Simulation summary

At the r2SCAN+rVV10 level, a shorted capacitor of wurtzite Al0.67Sc0.33N (0001) on Al(111) and under Ru(0001) (8 cation planes thick, ordered alloy with zigzag chains of the rarer cation, fcc Al and hcp Ru strained to fit the film, abrupt single-domain model, polarized toward the top interface, planes counted from the interface that the polarization points away from) (remark: not checked against measurements; an electrode reconstructed) shows an out-of-plane polar cation–anion displacement in cation layer 1 of 0.51 Å, an out-of-plane polar cation–anion displacement in cation layer 2 of 0.53 Å, an out-of-plane polar cation–anion displacement in cation layer 3 of 0.53 Å, an out-of-plane polar cation–anion displacement in cation layer 4 of 0.53 Å, an out-of-plane polar cation–anion displacement in cation layer 5 of 0.53 Å and an out-of-plane polar cation–anion displacement in cation layer 6 of 0.53 Å.